Calculated properties

compound  case  method  remark  result
gas-phase reaction TiBr(NMe2)3 → Ti(NMe2)3 + Br  -  r²SCAN-D4//PBE0-D3(BJ)  -  bond dissociation enthalpy at 298 K 432.4 kJ/mol
the gas-phase reaction SbH2(OH) → SbH2 + OH  -  ωB97M-V//PBE0-D3(BJ)  not checked against measurements  bond dissociation enthalpy at 298 K 316.2 kJ/mol; Gibbs energy of reaction at 298 K and 1 bar 273 kJ/mol; Gibbs energy of reaction at 500 K and 1 bar 244 kJ/mol; Gibbs energy of reaction at 700 K and 1 bar 215 kJ/mol
gas-phase reaction LaCl2(OiPr) → LaCl2 + OiPr  -  r²SCAN-D4//PBE0-D3(BJ)  not checked against measurements  bond dissociation enthalpy at 298 K 475.5 kJ/mol
the gas-phase reaction V(iPr)Cl3 → VCl3 + iPr  -  ωB97M-V//PBE0-D3(BJ)  unsure, as CCSD(T) disagrees  bond dissociation enthalpy at 298 K 150.4 kJ/mol; Gibbs energy of reaction at 298 K and 1 bar 95 kJ/mol; Gibbs energy of reaction at 500 K and 1 bar 57 kJ/mol; Gibbs energy of reaction at 700 K and 1 bar 20 kJ/mol
gas-phase reaction MoCl5(NCMe) → MoCl5 + MeCN  NCMe: acetonitrile  PBE0-D3(BJ)  this method missed its lab check  bond dissociation enthalpy at 298 K 61.6 kJ/mol; reaction entropy at 298 K and 1 bar 149 J/(mol K)
gas-phase reaction AlCl(OH)2 → Al(OH)2 + Cl  -  r²SCAN-D4//PBE0-D3(BJ)  not checked against measurements  bond dissociation enthalpy at 298 K 487.0 kJ/mol
the gas-phase reaction Sn(vinyl)4 → Sn(vinyl)3 + vinyl  -  PBE0-D3(BJ)  not checked against measurements  bond dissociation enthalpy at 298 K 306.3 kJ/mol; reaction entropy at 298 K and 1 bar 173 J/(mol K)
gas-phase reaction Ta(NtBu)Cl3 → Ta(NtBu)Cl2 + Cl  -  r²SCAN-D4//PBE0-D3(BJ)  -  bond dissociation enthalpy at 298 K 479.9 kJ/mol
gas-phase reaction Ru(guan)2 → Ru(guan) + guan  guan: N,N'-diisopropyl-2-dimethylamidoguanidinato  ωB97M-V//PBE0-D3(BJ)  not checked against measurements; a ground state's spin is unsure  bond dissociation enthalpy at 298 K 440.7 kJ/mol; Gibbs energy of reaction at 298 K and 1 bar 368 kJ/mol; Gibbs energy of reaction at 500 K and 1 bar 319 kJ/mol; Gibbs energy of reaction at 700 K and 1 bar 270 kJ/mol
gas-phase reaction TaCl3(NH2)2 → TaCl3(NH2) + NH2  -  r²SCAN-D4//PBE0-D3(BJ)  not checked against measurements  bond dissociation enthalpy at 298 K 349.6 kJ/mol
gas-phase reaction InCl3(AsH3) → InCl3 + AsH3  -  PBE0-D3(BJ)  this method missed its lab check  bond dissociation enthalpy at 298 K 58.6 kJ/mol; reaction entropy at 298 K and 1 bar 131 J/(mol K)
gas-phase reaction WF5(OH) → WF4(OH) + F  -  r²SCAN-D4//PBE0-D3(BJ)  -  bond dissociation enthalpy at 298 K 494.9 kJ/mol